First-principles data

With HSE06 with spin–orbit coupling, we obtain for p-type carriers in La2GeI2 (space group P-3m1) a thermopower at 600 K for a doping level of 1e+18 cm⁻³ of 76 μV/K, a thermopower at 600 K for a doping level of 1e+19 cm⁻³ of 511 μV/K, a thermopower at 600 K for a doping level of 1e+20 cm⁻³ of 342 μV/K and a thermopower at 600 K for a doping level of 1e+21 cm⁻³ of 177 μV/K.

With HSE06 with spin–orbit coupling, we obtain for holes in GeSiO4 (space group P3121) (remark: The holes are so heavy that they may hop rather than move in bands, which the calculation assumes) a thermopower at 600 K for a doping level of 1e+18 cm⁻³ of 842 μV/K, a thermopower at 600 K for a doping level of 1e+19 cm⁻³ of 644 μV/K, a thermopower at 600 K for a doping level of 1e+20 cm⁻³ of 446 μV/K and a thermopower at 600 K for a doping level of 1e+21 cm⁻³ of 247 μV/K.

With r2SCAN with spin–orbit coupling, we obtain for electrons as charge carriers in Sr2SnBiP (space group P2_1/m) (remark: The undoped crystal's own electrons and holes change the coefficient by 10 μV/K or more up to 10¹⁸ per cm³ at 600 K and up to 10¹⁹ at 900 K, and the second set's often at heavier doping and lower temperature too. Those values hang on the gap, and on giving electrons and holes the same relaxation time. r2SCAN usually makes a gap too narrow. HSE06 gives these bands a gap of 0.40 eV) a thermopower at 600 K for a doping level of 1e+18 cm⁻³ of -273 μV/K, a thermopower at 600 K for a doping level of 1e+19 cm⁻³ of -208 μV/K and a thermopower at 600 K for a doping level of 1e+20 cm⁻³ of -83 μV/K.

With r2SCAN with spin–orbit coupling, we obtain for p-type carriers in tetragonal Y2Ge2O7 (remark: The holes are so heavy that they may hop rather than move in bands, which the calculation assumes) a thermopower at 600 K for a doping level of 1e+18 cm⁻³ of 851 μV/K, a thermopower at 600 K for a doping level of 1e+19 cm⁻³ of 653 μV/K, a thermopower at 600 K for a doping level of 1e+20 cm⁻³ of 454 μV/K and a thermopower at 600 K for a doping level of 1e+21 cm⁻³ of 257 μV/K.

With r2SCAN with spin–orbit coupling, we obtain for p-type carriers in NaVO2F2 (space group P2_1) a thermopower at 600 K for a doping level of 1e+18 cm⁻³ of 799 μV/K, a thermopower at 600 K for a doping level of 1e+19 cm⁻³ of 600 μV/K, a thermopower at 600 K for a doping level of 1e+20 cm⁻³ of 402 μV/K and a thermopower at 600 K for a doping level of 1e+21 cm⁻³ of 199 μV/K.

Calculations on p-type carriers in borcarite (Ca4Mg[B4O6(OH)6](CO3)2) with r2SCAN with spin–orbit coupling (remark: The holes are so heavy that they may hop rather than move in bands, which the calculation assumes) yield a thermopower at 600 K for a doping level of 1e+18 cm⁻³ of 754 μV/K, a thermopower at 600 K for a doping level of 1e+19 cm⁻³ of 556 μV/K, a thermopower at 600 K for a doping level of 1e+20 cm⁻³ of 357 μV/K and a thermopower at 600 K for a doping level of 1e+21 cm⁻³ of 160 μV/K.

Calculations on p-type carriers in Cu(C4H4N2)(SCN) (space group P2_1) with HSE06 with spin–orbit coupling yield a thermopower at 600 K for a doping level of 1e+18 cm⁻³ of 668 μV/K, a thermopower at 600 K for a doping level of 1e+19 cm⁻³ of 470 μV/K, a thermopower at 600 K for a doping level of 1e+20 cm⁻³ of 276 μV/K and a thermopower at 600 K for a doping level of 1e+21 cm⁻³ of 121 μV/K.

With r2SCAN with spin–orbit coupling, we obtain for holes in Ge3As2Se6 (space group R-3m) (remark: The undoped crystal's own electrons and holes change the coefficient by 10 μV/K or more up to 10¹⁹ per cm³ at 600 K and up to 10²⁰ at 900 K, and the second set's often at heavier doping and lower temperature too. Those values hang on the gap, and on giving electrons and holes the same relaxation time. r2SCAN usually makes a gap too narrow. HSE06 gives these bands a gap of 0.54 eV) a thermopower at 600 K for a doping level of 1e+18 cm⁻³ of 79 μV/K, a thermopower at 600 K for a doping level of 1e+19 cm⁻³ of 301 μV/K, a thermopower at 600 K for a doping level of 1e+20 cm⁻³ of 197 μV/K and a thermopower at 600 K for a doping level of 1e+21 cm⁻³ of 90 μV/K.

Calculations on p-type carriers in K2Mg(CO3)2 (space group R-3m) with r2SCAN with spin–orbit coupling yield a thermopower at 600 K for a doping level of 1e+18 cm⁻³ of 702 μV/K, a thermopower at 600 K for a doping level of 1e+19 cm⁻³ of 504 μV/K, a thermopower at 600 K for a doping level of 1e+20 cm⁻³ of 307 μV/K and a thermopower at 600 K for a doping level of 1e+21 cm⁻³ of 122 μV/K.

Calculations on p-type carriers in AgNbS3 (space group Cmcm) with HSE06 with spin–orbit coupling yield a thermopower at 600 K for a doping level of 1e+18 cm⁻³ of 140 μV/K, a thermopower at 600 K for a doping level of 1e+19 cm⁻³ of 285 μV/K, a thermopower at 600 K for a doping level of 1e+20 cm⁻³ of 134 μV/K and a thermopower at 600 K for a doping level of 1e+21 cm⁻³ of 51 μV/K.

Calculations on electrons in Mg3Zr2TiN6 (space group C2/m) with HSE06 with spin–orbit coupling yield a thermopower at 600 K for a doping level of 1e+18 cm⁻³ of -594 μV/K, a thermopower at 600 K for a doping level of 1e+19 cm⁻³ of -397 μV/K, a thermopower at 600 K for a doping level of 1e+20 cm⁻³ of -209 μV/K and a thermopower at 600 K for a doping level of 1e+21 cm⁻³ of -69 μV/K.

Calculations on p-type carriers in Bi(CO3)F (space group P-62m) with r2SCAN with spin–orbit coupling yield a thermopower at 600 K for a doping level of 1e+18 cm⁻³ of 824 μV/K, a thermopower at 600 K for a doping level of 1e+19 cm⁻³ of 625 μV/K, a thermopower at 600 K for a doping level of 1e+20 cm⁻³ of 427 μV/K and a thermopower at 600 K for a doping level of 1e+21 cm⁻³ of 227 μV/K.